Calculated properties

## ZrWTi2N4 (space group P-3m1)
revTPSS results
calculated band-gap energy: 0.00 eV

## TiTaCoAl3 (space group No. 38), +2.25% biaxial strain in the (010) plane, other dimensions held
PET-OMat-S (machine-learned potential) results
energy relative to the unstrained structure: 13.14 meV atom⁻¹
avg. in-plane stress (+ = tension): 5.945 GPa

## CdHg2 (space group No. 191)
DFT-PBEsol results
c-axis resistivity–mean free path product: 8.321 10⁻¹⁶ Ω m²

## Ag3Cu3Sn2 (space group No. 6)
SevenNet-0 (machine-learned potential) results
enthalpy of formation: 0.03 eV per atom